Calculations on PbAg2IrF8 in P2/m with LDA (remark: doubtful: the smearing may have much effect on the result) yield a magnetization M of 0.00 μ_B/atom. Calculations on YAlGeO5 in Pbam, orthorhombic (+3% biaxial strain in the (010) plane) with r2SCAN yield an a of 7.464 Å, a b of 8.170 Å, a cell length c of 5.783 Å, a density of 5.058 g cm⁻³, an average nearest-neighbor distance of 1.903 Å and a shortest Y–X distance (X in the first shell) of 2.234 Å. With optB88-vdW, we obtain for beta-CrPO4 in Cmcm (spins alternating (010) planes) (remark: doubtful: it includes the strain energy of another functional's geometry) a total energy with respect to the ferromagnetically initialized calculation of -10.12 meV per Cr atom. Calculations on Cd2HgZnSeTe3 in Pmm2 with PBEsol yield a V/N of 31.2 Å^3/atom.